We ran PBEsol ΔSCF on r²SCAN+rVV10 geometries on a surface Ti atom (bonded to 5 N, and to C of the adsorbate; 0.1 Å below the adsorbate-free surface's top heavy atom) beside intact adsorbed MgCp2 on clean (100)-oriented TiN surface (adsorbed at an areal density of 0.86/nm²) (remark: its lab check passed, but had no case like this; partly dissociated, with a bond stretched by over 18%; its calibration, in a metal, may not carry over) and found that its binding energy of the Ti 2p3/2 photoemission line (zero at the Fermi level, calibrated using one measured line) is 454.85 eV.